CdPb6ZnZr10 (space group P-31m) | r²SCAN | density 9.603 g/cm^3 | mean nearest-neighbour distance 2.911 angstrom | a 8.819 angstrom | lattice parameter c 5.990 angstrom | mean Cd–neighbor distance (8 nearest neighbors) 2.899 angstrom | mean Zn–neighbor distance (8 nearest neighbors) 2.838 angstrom
MnPd4Pt (space group C2/m) | r²SCAN (remark: not the ground state) | density 12.50 g/cm^3 | mean nearest-neighbour distance 2.755 angstrom | a 4.778 angstrom | lattice parameter b 8.343 angstrom | lattice parameter c 4.770 angstrom | cell angle beta (conventional cell) 109.3 deg
Cu5Mo (space group R32) | PBEsol | density 9.401 g/cm^3 | mean nearest-neighbour distance 2.543 angstrom | a 4.451 angstrom | lattice parameter c 12.78 angstrom | mean Cu–neighbor distance (12 nearest neighbors) 2.582 angstrom
Ta3NbIr8 (space group P1) | r²SCAN | density 19.55 g/cm^3 | mean nearest-neighbour distance 2.720 angstrom | a 4.812 angstrom | lattice parameter b 6.352 angstrom | lattice parameter c 6.799 angstrom | mean Ta–neighbor distance (12 nearest neighbors) 2.810 angstrom